Simulation summary

| Compound | System | Theory | Work function φ [eV] |
|---|---|---|---|
| bare Ru(0001) surface | full inhibitor layer of (tert-butyl)(dimethylamino)dimethylsilane (bound by SiMe2(tBu)(NMe2) → SiC8H20N* + ½ H2), 1.57 nm² slab cell, inhibitor loading 1.9 molecules/nm² | r²SCAN+rVV10 | 3.06 |
| bare Mo(110) surface | inhibitor layer of benzenethiol (bound by PhSH → C6H5S* + ½ H2), 1.54 nm² slab cell, inhibitor loading 0.7 molecules/nm² | r²SCAN+rVV10 | 4.27 |
| bare Ir(111) surface | full inhibitor layer of (dimethylamino)trimethylsilane (bound by SiMe3(NMe2) → SiC5H14N* + ½ H2), 1.59 nm² slab cell, inhibitor loading 1.9 molecules/nm² | r²SCAN+rVV10 | 3.51 |
| bare Ta(110) surface | full inhibitor layer of butanethiol (bound by BuSH → C4H9S* + ½ H2), 1.23 nm² slab cell, inhibitor loading 5.7 molecules/nm² | r²SCAN+rVV10 | 2.09 |